Crystal	Space group	System	Method	Remark	Result
cubic Sn$_3$Bi$_2$	Pn$\bar{3}$m	under 2 GPa	LDA	-	calculated energy gap 0.00 eV
monoclinic MnFeGaAs	P2$_1$	-	GGA-PBE	-	net magnetic moment μ 0.76 μB per atom
Ga2AlAs3	P3m1	-	GFN1-xTB (tight binding)	-	V/N 23.2 Å3/atom
W2Mo2STe7	Pm	-1% uniaxial strain along [100]	r²SCAN	doubtful	direction-averaged hole mass m$_h$ (harmonic mean) 1.990 m₀